Calculated properties

Cr1 Cs1 Mn1 N4 Sr1 (#57)
functional: r²SCAN
incompressibility: 53 GPa

Li3Ti3Ta5Ir8Si8 (Amm2)
functional: r²SCAN
incompressibility: 208 GPa

As1 O4 Sb1 (#11)
functional: r²SCAN
incompressibility: 30 GPa

B2 Cu2 O5 (#2)
functional: r²SCAN+U+rVV10
incompressibility: 111 GPa

As1 S6 Sb3 (#26)
functional: r²SCAN+rVV10
incompressibility: 28 GPa

rock-salt scandium phosphide (#225)
functional: r²SCAN+rVV10
incompressibility: 105 GPa

Co3Cu (R-3m)
functional: r²SCAN
incompressibility: 198 GPa

O8 S1 Sr9 (#164)
functional: r²SCAN
incompressibility: 86 GPa

copper metaphosphate (#15)
functional: r²SCAN
incompressibility: 41 GPa

barium iridium oxide Ba3IrO6 (#14)
functional: r²SCAN+rVV10
incompressibility: 105 GPa

S39 Si20 (#1)
functional: r²SCAN+rVV10
incompressibility: 31 GPa

MnCrN2 (P4/mmm)
functional: r²SCAN
incompressibility: 248 GPa

TiO2 (Pbcn)
functional: r²SCAN
incompressibility: 217 GPa
lab value: TiO2 (rutile, P42/mnm): bulk modulus 215.5 GPa (adiabatic, ultrasonic)

TlFe(CO3)(SeO3) (R3)
functional: r²SCAN+U+rVV10
incompressibility: 51 GPa

hafnium germanide Hf4Ge3 (#220)
functional: r²SCAN
incompressibility: 138 GPa

actinium silicide Ac5Si4 (#191)
functional: r²SCAN
incompressibility: 55 GPa